Simulation summary

Compound  Case  Theory  Remark  Result
H_i in amorphous InGaZnO<sub>4</sub> generated with a cooling rate of 3 K/ps  Fermi energy at E<sub>C</sub>, chemical potential set by ½H<sub>2</sub>  DD-PBE0  a learned potential made the glass; not checked against measurements  SD over samples of the formation energy at the ground-state site, q = +1 0.17 eV; sample-to-sample standard deviation of the defect formation energy at the lowest-energy site (q = -1, only hydride configurations counted at q = -1) 0.12 eV
H_i defect in amorphous In-Ga oxide, cation ratio In:Ga = 1:2  Fermi energy at E<sub>C</sub>, chemical potential set by ½H<sub>2</sub>  r²SCAN  a learned potential made the glass; not checked against measurements  SD over samples of the formation energy at the ground-state site, q = +1 0.12 eV; sample-to-sample standard deviation of the defect formation energy at the lowest-energy site (q = -1, only hydride configurations counted at q = -1) 0.14 eV
an O vacancy in amorphous In-Ga oxide (In:Ga = 1:1)  Fermi level at the conduction band minimum, against ½O2  r²SCAN  a learned potential made the glass; not checked against measurements  SD over samples of the formation energy at the ground-state site, q = +2 0.14 eV; SD over samples of the formation energy at the ground-state site, q = 0 0.21 eV
an O vacancy in amorphous In-Ga-Zn oxide (In:Ga:Zn = 2:1:1)  Fermi level at the conduction band minimum, against ½O2  r²SCAN  a learned potential made the glass; not checked against measurements  SD over samples of the formation energy at the ground-state site, q = +2 0.09 eV; SD over samples of the formation energy at the ground-state site, q = 0 0.28 eV
interstitial H in amorphous In-Ga-Zn-O with an In:Ga:Zn atomic ratio of 5:1:6  Fermi energy at E<sub>C</sub>, chemical potential set by ½H<sub>2</sub>  r²SCAN  a learned potential made the glass; not checked against measurements  SD over samples of the formation energy at the ground-state site, q = +1 0.18 eV; sample-to-sample standard deviation of the defect formation energy at the lowest-energy site (q = -1, only hydride configurations counted at q = -1) 0.18 eV
H_i defect in amorphous In-Zn oxide, cation ratio In:Zn = 1:2  Fermi energy at E<sub>C</sub>, chemical potential set by ½H<sub>2</sub>  DD-PBE0  a learned potential made the glass; not checked against measurements  SD over samples of the formation energy at the ground-state site, q = +1 0.14 eV; sample-to-sample standard deviation of the defect formation energy at the lowest-energy site (q = -1, only hydride configurations counted at q = -1) 0.13 eV
interstitial H in amorphous In-Ga-Zn oxide (In:Ga:Zn = 4:1:1)  Fermi level at the conduction band minimum, against ½H2  HISS  a learned potential made the glass; not checked against measurements  SD over samples of the formation energy at the ground-state site, q = +1 0.30 eV; sample-to-sample standard deviation of the defect formation energy at the lowest-energy site (q = -1, only hydride configurations counted at q = -1) 0.20 eV
oxygen vacancy (V_O) in amorphous indium zinc oxide with In:Zn = 2:1  Fermi energy at E<sub>C</sub>, chemical potential set by ½O<sub>2</sub>  HSE06 (relaxed in HSE06)  a learned potential made the glass; not checked against measurements  SD over samples of the formation energy at the ground-state site, q = +2 0.16 eV; SD over samples of the formation energy at the ground-state site, q = 0 0.19 eV
interstitial H in amorphous Ga-Zn oxide (Ga:Zn = 1:1)  Fermi level at the conduction band minimum, against ½H2  HSE  a learned potential made the glass; not checked against measurements  SD over samples of the formation energy at the ground-state site, q = +1 0.07 eV; sample-to-sample standard deviation of the defect formation energy at the lowest-energy site (q = -1, only hydride configurations counted at q = -1) 0.30 eV
oxygen vacancy (V_O) in amorphous gallium zinc oxide with Ga:Zn = 5:1  Fermi energy at E<sub>C</sub>, chemical potential set by ½O<sub>2</sub>  HISS  a learned potential made the glass; not checked against measurements  SD over samples of the formation energy at the ground-state site, q = +2 0.32 eV; SD over samples of the formation energy at the ground-state site, q = 0 0.17 eV
O vacancy in amorphous In–Ga–Zn–O with a cation ratio In:Ga:Zn of 1:1:2  Fermi energy at E<sub>C</sub>, chemical potential set by ½O<sub>2</sub>  HISS  a learned potential made the glass; not checked against measurements  SD over samples of the formation energy at the ground-state site, q = +2 0.32 eV; SD over samples of the formation energy at the ground-state site, q = 0 0.15 eV
oxygen vacancy (V_O) in amorphous indium zinc oxide with In:Zn = 1:3  Fermi energy at E<sub>C</sub>, chemical potential set by ½O<sub>2</sub>  HSE  a learned potential made the glass; not checked against measurements  SD over samples of the formation energy at the ground-state site, q = +2 0.35 eV; SD over samples of the formation energy at the ground-state site, q = 0 0.31 eV